First-principles data

Compound	Space group	Case	Method	Result
Ba₃GeAlSn₂	Imm2	-1.5% strain applied along the [100] axis	HSE06	calculated VBM–CBM gap 0.00 eV
EuLiP	P6₃/mmc	-	r²SCAN	net spin moment 2.33 Bohr magnetons per atom
Ge₄SiC₃	Pmm2	-	mBEEF	calculated VBM–CBM gap 0.52 eV
K₂MgCl₂I₂	I4/mmm	P = 1.5 GPa	r²SCAN	average volume per atom 30.0 Å3/atom